Al7 As2 N2 P3 (Cm), at 3 gigapascals by DFT-PBEsol -> average volume per atom 17.0 Å³ per atom
Br4 Cu1 Ga1 (C2/m), uniaxial strain ∥ [010]: -1% by SevenNet-l3i5+D3(BJ) (machine-learned potential) -> average volume per atom 25.0 Å³ per atom
Se3 W1 (P$\bar{4}$2$_{1}$m), -0.8% (001) biaxial strain by MACE-MPA-0+D3(BJ) (machine-learned potential) (remark: doubtful: it relaxed to a cell whose proportions differ from the given one's by over 8%) -> average volume per atom 29.3 Å³ per atom
Si2CGe (P3m1), at 4 GPa by DFT (LDA) -> average volume per atom 14.2 Å³ per atom
ZrSnSSe3 (P3m1) by rev-vdW-DF2 -> average volume per atom 25.1 Å³ per atom
PtTeSe (P3m1) by PBE+D3(BJ) -> average volume per atom 21.7 Å³ per atom
S3 W1 (P4/nmm) by DFT-PBEsol -> average volume per atom 29.1 Å³ per atom
WMo2Al (Ama2), -1.2% uniaxial strain along [001] by MACE-MPA-0 (machine-learned potential) -> average volume per atom 15.3 Å³ per atom
ordered GaP$_{0.5}$As$_{0.5}$ (P3m1), at 4.5 gigapascals by PBE+D3(BJ) -> average volume per atom 20.7 Å³ per atom
Hg1 Se1 Sn1 Te1 (Pm) by DFT (LDA) -> average volume per atom 26.6 Å³ per atom
ordered Si$_{0.5}$Ge$_{0.5}$ (P3m1) by Tersoff (force field) -> average volume per atom 21.3 Å³ per atom
Hg3S2Se (P3m1) by Stillinger-Weber (force field) -> average volume per atom 26.1 Å³ per atom